Sr2ScNbO6 in P4/mcc
functional: r2SCAN
heat of formation: -3.44 eV per atom

TiPtS<sub>2</sub>Se<sub>2</sub> in P-3m1, no. 164, -0.75% biaxial strain in the (11-20) plane
functional: HSE06
calculated minimum direct band gap: 0.383 eV

Zn<sub>3</sub>CuS<sub>4</sub> in P-43m, no. 215
functional: SevenNet-0 (machine-learned potential)
isotropic aggregate V<sub>P</sub>: 5.154 km s⁻¹
shear sound speed (polycrystalline): 2.503 km s⁻¹
Debye temperature from elastic wave velocities: 309.5 K

Hf<sub>5</sub>In<sub>2</sub>N<sub>3</sub> in R-3m, no. 166
functional: HSE06
heat of formation: -1.21 eV per atom

NiAu<sub>2</sub> in C2/m, no. 12, at 4 GPa
functional: PBEsol
lattice constant a: 9.307 Å
b-axis lattice constant: 2.812 Å
lattice parameter c: 7.228 Å
ρ: 17.29 g/cm³
mean NN distance: 2.543 Å
smallest first-neighbour distance of nickel: 2.423 Å

Ti<sub>2</sub>Co<sub>3</sub>Al in P4/mmm, no. 123
functional: LDA
total magnetic moment per atom: 0.00 μB per atom

Sr<sub>4</sub>MgZnSb<sub>4</sub> in Cm, no. 8, -0.75% biaxial strain in the (001) plane
functional: GW (G₀W₀@PBEsol)
calculated band-gap energy: 1.25 eV

Ir<sub>4</sub>B in R-3m, no. 166
functional: SCAN+rVV10
average DOS within approximately ±0.2 eV of the Fermi level: 0.831 states/eV per atom

C<sub>5</sub>H<sub>5</sub>BO<sub>4</sub> in P2<sub>1</sub>/c, no. 14, +2.4% biaxial strain in the (001) plane
functional: GW (G₀W₀@r2SCAN)
calculated band-gap energy: 5.45 eV

YRu<sub>2</sub>Cd<sub>3</sub> in P6/mmm, no. 191, at 20 GPa
functional: HSE06
calculated band-gap energy: 0.00 eV

ordered In<sub>0.5</sub>Al<sub>0.5</sub>Se in P4/mmm, no. 123
functional: optPBE-vdW
remark: without LO-TO splitting
maximum zone-center phonon frequency (no LO-TO splitting): 151 cm^-1

Ta<sub>5</sub>Ru in Cmmm, no. 65
functional: HISS+SOC
average DOS within approximately ±0.2 eV of the Fermi level: 0.617 states/eV per atom

yttrium pyrosilicate in P2<sub>1</sub>/m, no. 11
functional: mBJ
calculated minimum direct band gap: 7.169 eV

krypton in Im-3m, no. 229
functional: vdW-DF3-opt1
atomic volume: 43.0 Å3/atom

antiperovskite Fe<sub>3</sub>CuN
functional: PBEsol
average DOS within approximately ±0.2 eV of the Fermi level: 1.098 states/eV per atom
spin polarisation in the vicinity of the Fermi level: -36.45 %
Hill shear modulus: 95.58 GPa
Young's modulus (Voigt–Reuss–Hill average): 247.5 GPa
second-order elastic constant C<sub>11</sub>: 345.5 GPa
second-order elastic constant C<sub>12</sub>: 128.9 GPa

Cd2Zn4Se3Te3 in P3m1
functional: PET-OMat-S (machine-learned potential)
heat of formation: -0.54 eV per atom

FeNi4Zn2Sn in P4/mmm
functional: r2SCAN
remark: not the ground state
total magnetic moment per atom: 0.60 μB per atom

Ta<sub>3</sub>MoN<sub>2</sub> in P3m1, no. 156
functional: PBEsol
remark: without LO-TO splitting
maximum zone-center phonon frequency (no LO-TO splitting): 565 cm^-1

Au4CuSn4 in I-42m
functional: HSE06
calculated band-gap energy: 0.00 eV

MgY<sub>2</sub>Ni<sub>9</sub> in R3m, no. 160, -1.5% biaxial strain in the (10-10) plane
functional: PBEsol
atomic volume: 13.1 Å3/atom

PbZn4S3Se2 in R3m
functional: HSE06
atomic volume: 23.8 Å3/atom

Mg<sub>3</sub>Y<sub>3</sub>RhCuZn in P-6, no. 174
functional: PBEsol
calculated band-gap energy: 0.00 eV

carbon diselenide in P4<sub>2</sub>/mnm, no. 136, at 3 GPa
functional: LDA
atomic volume: 22.1 Å3/atom

Co<sub>3</sub>Pt<sub>3</sub>Cu in Cm, no. 8
functional: EAM (force field)
B<sub>0</sub>: 210 GPa